Calculated properties

Calculations on cleavage through a sheet of Ru on Ir sites in the (111) plane of Ir (iridium) (space group Fm-3m) (1 Ru per 4 primitive in-plane unit cells (planar density 3.91 × 10¹⁴ cm⁻²), electrically neutral cell, fracture plane between layers initially 2.22 Å apart) with r2SCAN+rVV10 on r2SCAN geometries (remark: not checked against measurements; may be of another magnetic state) yield a Griffith work of fracture after relaxation (both fracture surfaces together) of 6.04 J/m2.

Calculations on dissociation of adsorbed cyclo[C(CH3)N(CH3)SiH2N(CH3)] into adsorbed cyclo[C(CH3)N(CH3)SiHN(CH3)] and adsorbed H on the Ni/Si-terminated NiSi(010) slab (axis convention b < a < c) with harmonic transition-state theory on optB88-vdW//rev-vdW-DF2 (remark: the same calculation in rev-vdW-DF2 missed its lab check on barriers) yield a lg(k_fwd/s⁻¹) at 200 °C of 10.3, a lg(k_fwd/s⁻¹) at 300 °C of 10.8, a lg(k_fwd/s⁻¹) at 400 °C of 11.2 and a log10 of the reverse rate coefficient in s⁻¹ per surface site at 300 °C, for unit coverages of the reacting species of 8.2.

With r²SCAN, we obtain for cleavage through a sheet of interstitial H in the (111) plane of C (carbon) (space group Fd-3m) (H coverage of the plane 36.48 atoms nm⁻² or 2 per primitive 1×1 cell, no net cell charge, cleavage through a 1.54 Å interlayer gap) (remark: the guests by themselves already part the crystal; on a k-mesh that may miss the band edges) a calculated energy gap Eg with the separation across the cleavage plane rigidly increased by 0.25 Å of 3.28 eV, a calculated energy gap Eg with the separation across the cleavage plane rigidly increased by 0.45 Å of 3.15 eV, a calculated energy gap Eg with the separation across the cleavage plane rigidly increased by 0.65 Å of 3.04 eV, a calculated energy gap Eg with the separation across the cleavage plane rigidly increased by 0.9 Å of 2.94 eV, a calculated energy gap Eg with the separation across the cleavage plane rigidly increased by 1.4 Å of 2.77 eV and a calculated energy gap Eg with the separation across the cleavage plane rigidly increased by 2.2 Å of 2.74 eV.

With one-shot HSE06 on r2SCAN+rVV10 orbitals and geometries, we obtain for a t-Hf0.5Zr0.5O2 (100) slab in vacuum (P42/nmc, 8 cation layers) (indices in the a, b, c = 3.6, 3.6, 5.2 Å setting, Hf/Zr alternating plane by plane, after adsorption of 4 H2O per side per 37 Å² cell) (remark: not checked against measurements; it may have no barrier to the lower form; only metastable) a relative energy (references: bulk monoclinic P21/c and free H2O, 0 K) of 14.4 meV per cation.

Calculations on a defect pair of F incorporated on the O sublattice and Sc incorporated on the Hf sublattice in baddeleyite-type hafnium(IV) oxide (charge -1, spin 1/2, on the O site with 3 Hf at a mean 2.08 Å, about C1 symmetry, nucleus: Hf with 7 O at 2.07 to 2.24 Å, 3.22 Å from the atom with the most spin) with HSE (remark: hardly checked against measurements for such a metal; the orbital term is left out, and may be large; the isotropic part lacks core polarization) yield an isotropic hyperfine coupling constant of ¹⁷⁷Hf of -18.6 MHz and a dipolar ¹⁷⁷Hf hyperfine coupling constant T (A∥ = a_iso + 2T) of 5.70 MHz.

Calculations on the reaction CH3* + H* → CH2* + H2(g) (elimination from an adsorbed fragment; the group's H leaves with the other site's H) at the two atoms of one dimer (Si-CH3 and Si-H) on 3C-SiC(001)-2×1 with the rest of the surface covered by H (1.52 nm² surface cell) with r2SCAN+rVV10 (remark: not checked against measurements) yield a reaction energy ΔE before by-product desorption, products adsorbed of 3.31 eV.

With ωB97M-V/SMD//B3LYP-D4, we obtain for the aqueous oxidation of the Si-H bond of Si-H on the dimer of a nine-atom cage cut from Si(100) and capped with H (a cluster model of silicon) by ClO⁻ (explicit solvation by 3 extra waters, 1 molar etchant, oxidation in more than one elementary step) (remark: this method missed its lab check) an Eel(reactant complex) − Eel(separated reactants) of -26.5 kJ/mol, a relative electronic energy of TS1 (Si–O bond forming, separated reactants = 0) of -20.1 kJ/mol, a ΔE_elec of the intermediate (adduct) vs. separated reactants of -19.6 kJ/mol, an electronic energy of the second transition state relative to the separated reactants (H-O forms, Si-H breaks and O-Cl breaks) of 28.0 kJ/mol and an electronic energy change from the isolated reactants to the product complex of -438.4 kJ/mol.

With ωB97X-D3(BJ), we obtain for the transition state of the gas-phase protolysis Pt(CH3)2(cod) + HN(CH3)2 → Pt(N(CH3)2)(CH3)(cod) + CH4 (singlet path; cod: 1,5-cyclooctadiene) an abs(ν_imag) of 1586 1/cm, a r(Pt–H) for the extra bond linking the two reactants of 2.05 Å, a Mayer bond order of the additional Pt–H bond between the two reactants of 0.12 and a q_Hirshfeld (first reactant fragment) of 0.11 e.

With ωB97M-V//r2SCAN+rVV10 with a CCSD(T) cluster correction, we obtain for the ligand transfer F* + Hacac → acac* + HF, which hands acac to a top Si atom (originally bonded to 3 N and 1 F) on (0001) surface of β-Si3N4 covered with 6.0 F/nm² and 6.0 NH/nm² (1.50 nm² surface cell) (remark: not checked against measurements) a pre-reaction adsorption energy, negative for a bound state of -0.58 eV, a reaction energy from the separated reactants to the separated products of 0.38 eV, a reaction energy from the separated reactants to the adsorbed products, before desorption of 0.24 eV and a desorption energy of the volatile product of 0.14 eV.

Calculations on a (V_N + 2H) defect near the interface of Al2O3 with the GaN(0001) substrate (6.2 Å into the GaN from its (000-1) nitrogen-face interface with Al2O3 (interface 2)) with HISS (remark: one site in one model; the passivant doesn't stay bonded at the defect; the same calculation in HSE06 missed its lab check) yield an energy of the +3/+1 transition level relative to the valence-band edge of GaN of 1.19 eV.

Calculations on CoFe (equiatomic cobalt-iron) (space group Pm-3m) ((110)[001] shear loading, all other σij = 0) with GGA-PBEsol (remark: past the first instability in PBEsol) yield a change in volume when sheared to 21% strain of 2.9 %, a change in volume when sheared to 24.5% strain of 3.6 %, a change in volume when sheared to 28% strain of 4.3 % and a change in volume when sheared to 31.5% strain of 4.8 %.

With HSE, we obtain for Al on Ga's site next to Fe on Ga's site in β-Ga2O3 (space group C2/m) (charge +1, spin 2, on the Ga site with 6 O at a mean 2.00 Å and the Ga site with 6 O at a mean 2.00 Å, about C1 symmetry, nucleus: Al with 6 O at 1.87 to 1.99 Å, part of the defect, 3.07 Å from the atom with the most spin) (remark: the ground state is unsure; the isotropic part lacks core polarization) a ²⁷Al Fermi contact coupling A_iso of 1.63 MHz and a ²⁷Al dipolar hyperfine coupling b (A∥ = a_iso + 2b) of 0.77 MHz.

Calculations on a P-vacancy complex in diamond-cubic germanium (space group Fd-3m) (at the measured lattice, charge -2, spin 1/2, about Cs symmetry, nucleus: Ge with 4 Ge at 2.45 to 2.49 Å, 4.33 Å from the atom with the most spin, mean of 2 alike) with HSE (remark: probably depends on the cell's size; sensitive to the k-mesh; the isotropic part lacks core polarization) yield a germanium-73 hyperfine tensor eigenvalue closest to zero of -7.55 MHz, a ⁷³Ge principal hyperfine coupling constant of intermediate magnitude of -7.87 MHz and a largest-magnitude principal value of the ⁷³Ge hyperfine tensor of -14.3 MHz.

With HSE, we obtain for Al incorporated on the Sb sublattice in orthorhombic diantimony triselenide (Wyckoff position 4c, coordinated by 5 Se at an average distance of 2.84 Å) a shortest Al–Se bond length, q = 0 of 2.37 Å and a displacement of Al from the lattice site in charge state 0 of 0.63 Å.

Calculations on an O atom (bonded to 1 In and 3 Ga; 2.51 Å from the defect) at an O vacancy with one H 2.7 Å away (charge -1; as H on metal; the missing O was bonded to 1 In and 2 Ga; the metals nearest to the vacant site are Ga at 0.8 Å, In at 2.3 Å, Ga at 2.8 Å, Ga at 3.2 Å and Ga at 3.5 Å) in In-Ga-O in the amorphous phase (In:Ga at. ratio 1:2) with r²SCAN (remark: not checked against measurements; a learned potential made the glass; metals trap two of the electrons, and in HSE06 such forms are almost never as stable as charge +1; without the cell's charged background, about 0.2 eV higher per unit of positive charge; with the core hole its sign may differ) yield an initial-state oxygen 1s core-electron binding energy minus its mean value in the film without defects of 0.14 eV and an initial-state chemical shift of the O 1s XPS binding energy from the same atom's defect-free value of 0.08 eV.

Calculations on the reaction O-Al(OMe)2* + H2O → O-Al(OH)(OMe)* + MeOH (co-reactant's ligand exchange; following O-H* + Al(OMe)3 → O-Al(OMe)2* + MeOH; the grafted Al is bonded to one O and one OH of the surface) on hydroxylated α-cristobalite SiO2(101) (single silanols, 4.9 OH/nm²) (1.63 nm² supercell) with HSE06-D3(BJ)//r2SCAN+rVV10 (remark: r2SCAN+rVV10 missed its lab check on barriers) yield an intrinsic activation energy (adsorbed state to transition state) of 0.36 eV, an ETS relative to the separated reactants of -0.62 eV and a reverse barrier from the adsorbed products of 0.13 eV.

Calculations on a defect pair of Cl incorporated on the O sublattice and Sc incorporated on the Zr sublattice in monoclinic zirconium(IV) oxide (charge -1, spin 1/2, on the O site with 3 Zr at a mean 2.09 Å, about C1 symmetry, nucleus: Zr with 7 O at 2.05 to 2.30 Å, 3.29 Å from the atom with the most spin) with PBEsol on HSE06 geometries (remark: hardly checked against measurements for such a metal; much of the isotropic part may be the PAW potential's error; the isotropic part is numerically unsure by about 3 MHz; the orbital term is left out, and may be large; the isotropic part lacks core polarization) yield an isotropic component of the ⁹¹Zr hyperfine tensor of 5.35 MHz.

Calculations on antipolar o-Hf0.5Zr0.5O2 (Pbca) with 6.25% of cation sites occupied by Al and 6.25% by Ta (epitaxially strained to the (001) plane of the polar phase at 0% biaxial strain, in its own lowest-energy orientation, single Hf14Zr14Al2Ta2O64 SQS) with r2SCAN+rVV10 yield a unit-cell volume per cation site of 32.64 Å^3 and an average in-plane stress (positive = tensile, negative = compressive) of 0.2 GPa.

Calculations on N incorporated on the O sublattice in A-lanthanum sesquioxide (total spin moment of 0 μB in the +5 charge state and 1 μB in the +4 charge state) with DD-r2SCAN (remark: an unsure charge correction; such barriers missed their lab check, and real ones can be far lower) yield a classical barrier to electron trapping by the defect in charge state +5, from configuration-coordinate curves of 1.93 eV and a Marcus-theory energy barrier to electron capture, initial charge +5 of 1.73 eV.

With GGA-PBEsol, we obtain for Hf0.5Zr0.5O2 in the tetragonal P42/nmc structure with Er replacing 6.25% of the cations, charge-balanced by vacancies on 1.56% of the O sites (epitaxially strained to the (001) plane of the polar phase at -2% biaxial strain, in its own lowest-energy orientation, single Hf15Zr15Er2O63 SQS) (remark: the same calculation in r2SCAN+rVV10 missed its lab check) a total energy difference with respect to the Pca2_1 ferroelectric film of 8.5 meV per formula unit.

With r²SCAN, we obtain for Ga-doped ZnSe (F-43m, 6.9×10²⁰ cm⁻³, 3.12% of Zn sites substituted) (neutral dopants in a periodic supercell, undoped r2SCAN lattice parameters, without SOC) (remark: not checked against measurements; its carriers are neither clearly free nor bound) a magnetic moment per dopant atom of 0.78 μB, a magnetisation projected onto the Ga atom of 0.22 μB and a spin magnetic moment on the atoms coordinating Ga of 0.27 μB.

With RPBE, we obtain for W diffusion along the coincidence interface of Cu(111) with β-Si3N4(0001) (matched at 9:1 surface cells, rotated by 0°, Si3N4 strained by -0.3% and -0.3%) (remark: the same calculation in r2SCAN missed its lab check; an idealized interface) a segregation energy, E_seg, with respect to the most stable bulk site in Cu (negative for attraction) of -0.65 eV.

With r2SCAN with HSE06 band edges, we obtain for Ce incorporated on the Y sublattice in Y3Al5O12 garnet (μ_Ce − μ_Ce(elemental) = 0 eV, μ_Y − μ_Y(elemental) = 0 eV) (remark: not checked against measurements) a defect formation energy ΔHD,q (q = +1, EF = EV) of -2.54 eV, a defect formation energy ΔHD,q (q = 0, EF = EV) of 0.92 eV, a defect formation energy ΔHD,q (q = -1, EF = EV) of 7.01 eV and a defect formation energy at mid-gap of 0.59 eV.

Calculations on O on As's site in zinc-blende GaAs (space group F-43m) (net spin 0 μB at charge +1 and 1 μB at charge 0) with DD-r2SCAN (remark: one charge is never the lowest (negative U)) yield a mass-weighted displacement ΔQ between charge states +1 and 0 of 4.44 amu^½ Å and a maximum ionic displacement between the +1 and 0 charge states of 0.49 Å.